DFT results

* vacancy-ordered double perovskite Cs₂SnI₆, (111) facet, 20.0 Å film: PBEsol+D3 (remark: doubtful: the gap is so narrow that the bands may be crossed or inverted) computed energy gap 0.06 eV
* TaB₂, (11-20) film, about 9 Å thick: PBEsol vacuum work function 4.81 eV
* Ru₂NiAl₃ in Cmmm, (100) facet, 6.2 Å film: PBEsol vacuum work function 4.83 eV
* Ta₂NbN₃ in P6̄2c, (101̄0) facet, 4.5 Å film: LDA (remark: doubtful: it includes the strain energy of another functional's geometry) surface energy 3.76 J/m^2
* SnSb₂Te₄ in R3̄m, sheet, 1 layer: rSCAN VBM depth below vacuum 5.04 eV
* YTi₂Si₂ in P3̄m1: r2SCAN average DOS within approximately ±0.4 eV of the Fermi level 0.492 states/eV per atom, electron spin polarization in an energy window around E_F 6.44 %, maximum local spin moment 0.775 μB
* PdSn, (010) film, about 8 Å thick: PBE vacuum work function 4.32 eV
* InFe₃O₄Cl₄, sheet: HSE03 (remark: not the ground state) maximum local spin moment 3.991 μB
* CoNiCu in P3m1: revPBE average DOS within approximately ±0.4 eV of the Fermi level 1.032 states/eV per atom, electron spin polarization in an energy window around E_F -63.51 %, maximum local spin moment 1.646 μB
* Ti3W3Al2C4 in P-3m1, neutral W vacancy (3-fold site), 48-atom cell, from the pure elements: MACE-MPA-0 (machine-learned potential) formation energy E_f 3.46 eV
* SrFeCO₂ in P4/mmm, Ni_Fe center, 1 in 6: PBE lattice parameter a 4.054 Å, lattice parameter c 3.651 Å, mean dopant-site bond length (CN = 6) 1.971 Å, relative change in volume per atom 0.287 %
* Pd₂Ni₅ in C2/m, (100) facet, 12.0 Å film: PBEsol vacuum work function 4.77 eV
* YIn₂GaN₄ in Cm: HSE06@PBE computed energy gap 1.40 eV
* Ca2OsH6 in Fm-3m, (111) surface, 8.3 Å film: PBE0@PBE conduction band minimum below the vacuum level 0.61 eV
* Ga2AsSb in P3m1, neutral Cu interstitial, 36-atom cell: PBEsol average DOS within approximately ±0.4 eV of the Fermi level 0.169 states/eV per atom
* MnPSe₃ in R3̄: LDA (remark: not the ground state) computed energy gap 0.00 eV; vs measured: optical gap = 2.5 eV
* Ge₃N₄ in I4̄3d, C_N center, 1 in 16: HSE06@PBE computed largest gap near E_F 2.171 eV, computed ε(lowest unoccupied) − ε(highest occupied) 2.171 eV, total spin magnetic moment of the cell 1 μB, maximum local spin moment 0.237 μB
* Mg₄SnSiO₈ in F4̄3m, Si_Mg[0] center, 28-atom cell, from the pure elements: r2SCAN (remark: doubtful) formation energy E_f 4.77 eV
* Ti in P6/mmm, (0001) facet, 10.3 Å film: PBE (remark: doubtful: it includes the strain energy of another functional's geometry) surface energy 2.51 J/m^2; vs measured: Ti (phase not stated): mean surface energy = 1.69 J/m² (solid-vapor, at the melting point)
* NbAs₂ in C2/m: LDA (remark: doubtful: it includes the strain energy of another functional's geometry) formation energy per atom -0.60 eV per atom
* LiFeF₄ in Cmmm, (100) facet, 9.7 Å film: PBE (remark: not the ground state; doubtful) computed energy gap 0.00 eV
* beta-GaS in P63/mmc: LDA computed largest gap near E_F 1.424 eV, computed ε(lowest unoccupied) − ε(highest occupied) 1.424 eV; vs measured: band gap = 2.5 eV
* Ga2BSbAs2 in P3m1, (11-20) surface, 9.7 Å film: r2SCAN VBM depth below vacuum 5.00 eV
* Bi₂Sb₂S₃Te₃ in C2/m, sheet, 1 layer: optB88-vdW cleaving energy 0.34 J/m^2
* ScGaY2N4 in Pm: r2SCAN average distance from Y to its 4 nearest neighbors 2.230 Å
* WS₂, sheet: HSE06 computed largest gap near E_F 2.554 eV, computed ε(lowest unoccupied) − ε(highest occupied) 2.554 eV
* Al₄AsP₃ in P4̄3m: r2SCAN hole effective mass m_h* harmonically averaged over directions 0.341 m0, Hill-averaged shear modulus G_H 50.35 GPa, aggregate Young's modulus Y (VRH) 126.7 GPa, largest normal-mode wavenumber at the simulation cell's Brillouin-zone center 428.8 cm⁻¹, AlAs–AlP mixing energy (F4̄3m endmembers as reference) 5.419 meV atom⁻¹, VRH Poisson's ratio 0.258
* TiPdSi₂ in P2₁/m: PBEsol lattice parameter a 4.861 Å, cell parameter along the b axis 3.513 Å, lattice parameter c 6.890 Å, lattice parameter β (conventional cell) 93.34 degrees
* HfSSe, sheet: PBEsol (remark: doubtful) cell parameter along the b axis 18.98 Å
* Al2Pd3 in I4/mmm, neutral Pd vacancy (14-fold site), 25-atom cell, Al-rich: PBE formation energy E_f 0.36 eV
* δ′-Ti₂N, (110) facet, 7.3 Å film: PBE average nearest-neighbor distance ⟨d_NN⟩ 2.006 Å, film thickness measured between the outermost atomic centers 5.782 Å, shortest interatomic distance 1.928 Å
* CoPd, (100) film, about 8 Å thick ({110} on the underlying cubic axes), with Ir for the outermost Pd: LDA average DOS within approximately ±0.2 eV of the Fermi level 1.354 states/eV per atom, electron spin polarization in an energy window around E_F -45.30 %, maximum local spin moment 1.908 μB